{"formula": "bare W(110)", "case": "one impact of a neutral 25 eV Ar atom, incident along the normal, aimed at a point 0.1 Å from the middle of the widest gap between the top atoms, on a line that passes 1.57 Å from W at the top and 1.73 Å from W at the top, slab at 0 K, at the moment of the greatest force on the projectile", "xc": "PBEsol on r2SCAN geometries", "remark": "not checked against measurements; one trajectory, not a mean", "potential energy (relative to the slab at rest and the projectile far away) [eV]": 14.15}
{"formula": "pristine platinum (111) surface", "case": "one impact of a neutral 4 eV Xe atom, incident at 45° from the normal, on a line that passes 1.84 Å from Pt at the top and 1.91 Å from Pt at the top, slab at 0 K, at the moment of the greatest force on the projectile", "xc": "RPBE on r2SCAN geometries", "remark": "not checked against measurements; one trajectory, not a mean", "potential energy (relative to the slab at rest and the projectile far away) [eV]": 2.14}
{"formula": "bare monoclinic HfO2(-111)", "case": "one impact of a neutral 35 eV Ar atom, incident along the normal, aimed at a point 0.1 Å from the highest Hf atom, on a line that passes 1.69 Å from O at the top and 0.10 Å from Hf 0.9 Å below the top, slab at 0 K, at the moment of the greatest force on the projectile", "xc": "HSE06 on r2SCAN geometries", "remark": "not checked against measurements; one trajectory, not a mean", "potential energy (relative to the slab at rest and the projectile far away) [eV]": 28.61}
{"formula": "Si(100)-(2×1) with F-saturated dimers (1 F on each dimer Si)", "case": "one impact of a neutral 15 eV Ar atom, incident along the normal, on a line that passes 1.31 Å from Si 2.5 Å below the top and 0.63 Å from Si 3.9 Å below the top, slab at 0 K, at the moment of the greatest force on the projectile", "xc": "r2SCAN", "remark": "not checked against measurements; one trajectory, not a mean", "potential energy (relative to the slab at rest and the projectile far away) [eV]": 7.98}
{"formula": "bare Ru(0001)", "case": "one impact of a neutral 25 eV H atom, incident along the normal, aimed at a point 0.1 Å from the highest Ru atom, on a line that passes 0.10 Å from Ru at the top and 1.48 Å from Ru 2.0 Å below the top, slab at 0 K, at the moment of the greatest force on the projectile", "xc": "r2SCAN", "remark": "not checked against measurements; the pseudopotentials make the closest collision's repulsion too high; one trajectory, not a mean; leaves out the loss to the electrons, which may be larger", "potential energy (relative to the slab at rest and the projectile far away) [eV]": 24.67}
{"formula": "graphite (0001)", "case": "one impact of a neutral 56 eV Ar atom, incident along the normal, aimed at a point 0.1 Å from the highest C atom, on a line that passes 0.10 Å from C at the top and 1.36 Å from C at the top, slab at 0 K, at the moment of the greatest force on the projectile", "xc": "r2SCAN+rVV10 on r2SCAN geometries", "remark": "not checked against measurements; one trajectory, not a mean", "potential energy (relative to the slab at rest and the projectile far away) [eV]": 23.89}
{"formula": "pristine molybdenum (110) surface", "case": "one impact of a neutral 25 eV Ar atom, incident along the normal, aimed at a point 0.1 Å from the middle of the widest gap between the top atoms, on a line that passes 1.56 Å from Mo at the top and 1.72 Å from Mo at the top, slab at 0 K, at the moment of the greatest force on the projectile", "xc": "r2SCAN+rVV10 on r2SCAN geometries", "remark": "not checked against measurements; one trajectory, not a mean", "potential energy (relative to the slab at rest and the projectile far away) [eV]": 13.62}